Computed values

Within r2SCAN+rVV10, C12H14Cl2N4Pd2 (space group P2_1/c) is found to have a mean Bader charge (Pd) of 0.63 e, a mean Bader charge (C) of 0.02 e, a mean Bader charge (N) of -0.85 e, a mean Bader charge (H) of 0.23 e and a mean Bader charge (Cl) of -0.68 e.
La4FeGa (space group P-1) was studied in r2SCAN meta-GGA, where its mean Bader charge (La) equals 0.75 e, its mean Bader charge (Fe) equals -1.29 e and its mean Bader charge (Ga) equals -1.69 e.
Within r2SCAN meta-GGA, K2ReN3 (space group Cmcm) is found to have a mean Bader charge (K) of 0.84 e, a mean Bader charge (Re) of 2.26 e and a mean Bader charge (N) of -1.31 e.
RhSi3P2 (space group P1) was studied in r2SCAN meta-GGA, where its mean Bader charge (Rh) equals -0.75 e, its mean Bader charge (Si) equals 1.20 e and its mean Bader charge (P) equals -1.42 e.
Within r2SCAN meta-GGA, BaCo2Al5 (space group Immm) is found to have a mean Bader charge (Ba) of 1.15 e, a mean Bader charge (Co) of -3.64 e and a mean Bader charge (Al) of 1.23 e.
Within r2SCAN+rVV10, CsK2LaBr6 (space group R3) is found to have a mean Bader charge (Cs) of 0.86 e, a mean Bader charge (K) of 0.85 e, a mean Bader charge (La) of 2.03 e and a mean Bader charge (Br) of -0.76 e.
Within r2SCAN meta-GGA, La2MgPd4Sb3 (space group P-4m2) is found to have a mean Bader charge (La) of 1.58 e, a mean Bader charge (Mg) of 1.51 e, a mean Bader charge (Pd) of -0.96 e and a mean Bader charge (Sb) of -0.28 e.
C18H12Br2S4 (space group P21/c) was studied in r2SCAN+rVV10, where its mean Bader charge (C) equals -0.09 e, its mean Bader charge (H) equals 0.06 e, its mean Bader charge (S) equals 0.27 e and its mean Bader charge (Br) equals -0.03 e.
Within r2SCAN+rVV10, BaCaHgSb2 (space group Cmc21) is found to have a mean Bader charge (Ba) of 1.32 e, a mean Bader charge (Ca) of 1.40 e, a mean Bader charge (Hg) of -0.39 e and a mean Bader charge (Sb) of -1.16 e.
Ta4CuGe (space group I422) was studied in r2SCAN meta-GGA, where its mean Bader charge (Ta) equals 0.64 e, its mean Bader charge (Cu) equals -1.19 e and its mean Bader charge (Ge) equals -1.38 e.
C12H11FeNO5S (space group P-1) was studied in r2SCAN+rVV10, where its mean Bader charge (N) equals -1.33 e, its mean Bader charge (H) equals 0.13 e, its mean Bader charge (Fe) equals 1.04 e, its mean Bader charge (C) equals 0.43 e, its mean Bader charge (O) equals -1.20 e and its mean Bader charge (S) equals -0.29 e.
ScHf5Co6 (space group Cmmm) was studied in r2SCAN meta-GGA, where its mean Bader charge (Sc) equals 1.49 e, its mean Bader charge (Hf) equals 1.37 e and its mean Bader charge (Co) equals -1.39 e.
Y2NiSn2 (space group C2/m) was studied in r2SCAN meta-GGA, where its mean Bader charge (Y) equals 1.58 e, its mean Bader charge (Ni) equals -0.89 e and its mean Bader charge (Sn) equals -1.14 e.
Within r2SCAN+rVV10, RbNaLa2Br8 (space group P2/m) is found to have a mean Bader charge (Rb) of 0.85 e, a mean Bader charge (Na) of 0.88 e, a mean Bader charge (La) of 2.03 e and a mean Bader charge (Br) of -0.72 e.
Fe2Ni6Pt (space group C2/m) was studied in r2SCAN meta-GGA, where its mean Bader charge (Fe) equals 0.59 e, its mean Bader charge (Ni) equals -0.05 e and its mean Bader charge (Pt) equals -0.86 e.
Within r2SCAN+rVV10, CsLa2CuTeS3 (space group Cmcm) is found to have a mean Bader charge (Cs) of 0.80 e, a mean Bader charge (La) of 1.84 e, a mean Bader charge (Cu) of 0.46 e, a mean Bader charge (Te) of -1.25 e and a mean Bader charge (S) of -1.23 e.
Within r2SCAN meta-GGA, FePt2Cu2 (space group C2/m) is found to have a mean Bader charge (Fe) of 0.85 e, a mean Bader charge (Pt) of -0.64 e and a mean Bader charge (Cu) of 0.22 e.
Rb2NiAuBr6 (space group I4/mmm) was studied in r2SCAN+U+rVV10, where its mean Bader charge (Rb) equals 0.87 e, its mean Bader charge (Ni) equals 0.94 e, its mean Bader charge (Au) equals 0.48 e and its mean Bader charge (Br) equals -0.53 e.
MgZr3Rh4 (space group R-3m) was studied in r2SCAN meta-GGA, where its mean Bader charge (Mg) equals 1.57 e, its mean Bader charge (Zr) equals 1.65 e and its mean Bader charge (Rh) equals -1.63 e.
Within r2SCAN meta-GGA, AgIn2SbO6 (space group R3) is found to have a mean Bader charge (Ag) of 0.65 e, a mean Bader charge (In) of 1.99 e, a mean Bader charge (Sb) of 2.99 e and a mean Bader charge (O) of -1.27 e.
Within r2SCAN meta-GGA, ZnGa8Al6 (space group P-3) is found to have a mean Bader charge (Zn) of -1.02 e, a mean Bader charge (Ga) of -0.66 e and a mean Bader charge (Al) of 1.06 e.
NaTlSr2Br6 (space group R3) was studied in r2SCAN+rVV10, where its mean Bader charge (Na) equals 0.88 e, its mean Bader charge (Tl) equals 0.68 e, its mean Bader charge (Sr) equals 1.60 e and its mean Bader charge (Br) equals -0.79 e.
Within r2SCAN+rVV10, Rb3AuTe (space group P2_1/m) is found to have a mean Bader charge (Rb) of 0.75 e, a mean Bader charge (Au) of -0.77 e and a mean Bader charge (Te) of -1.48 e.
Within r2SCAN meta-GGA, SrBiSbO6 (space group P-31c) is found to have a mean Bader charge (Sr) of 1.72 e, a mean Bader charge (Bi) of 2.61 e, a mean Bader charge (Sb) of 3.03 e and a mean Bader charge (O) of -1.22 e.